Computed values

fragmentation of an isolated CF<sub>3</sub>CF<sub>2</sub>CH<sub>3</sub> molecule into C<sub>2</sub>F<sub>5</sub>⁻ and CH<sub>3</sub> upon electron attachment, parent molecule: 1,1,1,2,2-pentafluoropropane
functional: r2SCAN-D4//ωB97X-D3(BJ)
remark: not checked against measurements
thermochemical threshold energy at 0 K: 2.24 eV

SiO<sub>2</sub>/strained-Si<sub>0.75</sub>Ge<sub>0.25</sub>(110) (in-plane lattice constant of Si), Ge atom (bonded to 2 Si at 2.42 to 2.53 Å and 1 Ge at 2.47 Å; 2.0 Å from the defect's centre; 6.3 Å into the Si0.75Ge0.25 from the interface) at a Si vacancy (charge 0; 4.5 Å into the Si0.75Ge0.25 from the interface) in a stack
functional: HSE06 ΔSCF
remark: atoms' shifts narrowly missed their lab check; one small model of the interface
core-level Ge 2p binding-energy shift (relative to the same atom without the defect): 0.12 eV

*TiI₃ → *TiI₂ + *I on C54-TiSi₂(111) (Si-terminated)
functional: harmonic transition-state theory on r2SCAN+rVV10//rev-vdW-DF2
remark: the same calculation in rev-vdW-DF2 missed its lab check on barriers
log10 of the forward rate constant in s⁻¹ (200 °C): 7.6
log10 of the forward rate constant in s⁻¹ (300 °C): 8.4
log10 of the forward rate constant in s⁻¹ (400 °C): 9.0
log10 of the backward rate constant in s⁻¹ (300 °C, per site at unit coverages): 10.1

Σ13 (431)[-111] symmetric tilt grain boundary in CsCl-type NiAl
functional: PBEsol
remark: not checked against measurements
work of separation: 2.92 J/m²

cubic Y<sub>2</sub>O<sub>3</sub>, Si on the Y site (Si<sub>Y</sub>), charge -1, C1 symmetry, local vibrational mode: the highest of 3
functional: HSE06 at r2SCAN's lattice
remark: its lab check passed, but had no case like this
harmonic wavenumber: 762 cm-1

*CH<sub>3</sub>C(C)CC(CH<sub>3</sub>)CHO + *O → *CH<sub>3</sub>C(C)CC(CH<sub>3</sub>)CO + *OH on Ru(10-11)
functional: RPBE//rev-vdW-DF2
remark: not checked against measurements
reaction energy (each species adsorbed separately): 0.09 eV

SiO2 (space group P3121), α-quartz structure, in uniaxial strain normal to (0001), lateral lattice held
functional: r²SCAN
remark: past the peak, where the crystal may have given way
distance between the Si-O neighbours that the load stretches most (at 43.5% tensile strain): 1.888 Å

a-Al<sub>2</sub>O<sub>3</sub> with an OH site density of 7.2 sites/nm², reaction PCl3 → PCl2* + Cl*, 1.11 nm² of surface per supercell
functional: optB88-vdW//r2SCAN+rVV10
remark: not checked against measurements; one patch of a glass that a learned potential made; other bonds change too; the slab has a lower form
reaction energy (from the separated reactants to the adsorbed products, with the surface annealed): -1.01 eV

the gas-phase reaction MnCp(C2Me2)(CO)2 → MnCp(CO)2 + butyne, C2Me2: 2-butyne, butyne: 2-butyne
functional: PBE0-D3(BJ)
remark: this method missed its lab check; a ground state's spin is unsure
bond dissociation enthalpy at 298 K: 111.2 kJ/mol
reaction entropy at 298 K and 1 bar: 201 J/(mol K)

bare monoclinic HfO2(-111), F atom (in C5HF6O2; bonded to C, and to Hf of the surface) of reacted hexafluoroacetylacetone (enol) (split into C5HF6O2 (on Hf) and H (on O)), coverage 0.76 per nm²
functional: r2SCAN+rVV10
remark: other products may be lower
bond length F-C: 1.38 Å
bond length F-Hf (to the surface): 2.48 Å
height above the adsorbate-free surface's top heavy atom: 1.3 Å

H interstitial in amorphous In-Ga-Zn-O (In:Ga:Zn = 5:1:6), realization no. 7 of the 162-atom cell, electron chemical potential at the CBM, atomic reference ½H<sub>2</sub>
functional: HSE06 (relaxed in HSE06)
remark: a learned potential made the glass; the activation energy is too high, to judge by measurements
lowest formation energy plus long-range migration barrier (charge +1): -0.06 eV

a-InGaZnO (In:Ga:Zn = 1:3:6), Zn atom (bonded to 4 O; 3.08 Å from the defect) at an O vacancy (charge 0; the missing O was bonded to 1 Ga and 3 Zn; nearest metals Zn at 2.1 Å, Zn at 2.1 Å, Zn at 2.5 Å, Ga at 2.6 Å and Ga at 3.1 Å)
functional: LAK on r2SCAN geometries
remark: such values missed their lab check; a learned potential made the glass
quadrupole coupling C_Q of ⁶⁷Zn: 24.2 MHz